## HgZnS2 (Cm)
r2SCAN meta-GGA results
formation enthalpy: -0.58 eV/atom

## Co0.75Zn0.25TiO3 (#148), randomly mixed alloy
r2SCAN+U results
formation enthalpy: -2.55 eV/atom

## breathing pyrochlore Cr4InCuSe8
r2SCAN meta-GGA results
formation enthalpy: -0.79 eV/atom

## PaHSe2 (R3m)
r2SCAN+rVV10 results
formation enthalpy: -1.30 eV/atom

## Ag2Se (#129)
r2SCAN+rVV10 results
formation enthalpy: -0.07 eV/atom
observed: Ag2Se (P212121): formation enthalpy = -9 kcal/mol (298 K)

## NiRhSi (#62), randomly mixed alloy
r2SCAN meta-GGA results
formation enthalpy: -0.64 eV/atom

## Cu2HgSiSe2.5S1.5 (#31), randomly mixed alloy
r2SCAN meta-GGA results
formation enthalpy: -0.40 eV/atom

## MoSi2-type Al2Os
r2SCAN meta-GGA results
formation enthalpy: -0.63 eV/atom